Calculated properties

Formula	Space group	Case	Theory	Remark	γ_surf [J m⁻²]
trigonal Ti6NO2 (11-20) surface	P-31m	10.2 Å thick film	PBEsol+U	doubtful: it includes the strain energy of another functional's geometry	2.75
BaCaF2	R-3m	(10-10) surface, 7.5 Å film	PBEsol	-	0.50
monoclinic Ag-Cu compound Ag7Cu2 (1 0 0) surface	C2/m	8.6 Å thick film	LDA	doubtful: it includes the strain energy of another functional's geometry	1.54
rhombohedral Ag-Cu-Al compound Ag3Cu2Al3 (11-20) surface	R3m	5.7 Å thick film	BEEF-vdW	doubtful: it includes the strain energy of another functional's geometry	0.98
orthorhombic Mo-Pt compound MoPt2 (1 1 0) surface	Immm	13.5 Å thick film	EAM (force field)	-	2.05
tetragonal rhodium zinc antimonide Rh4Zn3Sb (1 0 0) surface	I4/mmm	4.3 Å thick film	PBEsol	-	1.72
tetragonal HgGeSb2 (1 1 0) surface	I-42d	9.0 Å thick film	PBEsol	-	0.43
tetragonal Ba-Ag compound Ba5Ag (1 1 0) surface	P4/mmm	11.7 Å thick film	PBEsol	-	0.37
tetragonal Zr-Zn-In compound Zr3ZnIn2 (1 1 0) surface	P4/mmm	4.4 Å thick film	LDA	doubtful: it includes the strain energy of another functional's geometry	1.64
Al3As2Sb	Pmn21	(010) surface, 12.4 Å film	PBEsol	-	0.64
orthorhombic Sc5Si2Te2 (1 0 0) surface	Cmce	14.2 Å thick film	PBEsol	-	0.54
tetragonal zirconium nickel copper silicide ZrNiCuSi2 (1 0 0) surface	I-4m2	7.4 Å thick film	LDA	doubtful: it includes the strain energy of another functional's geometry	2.43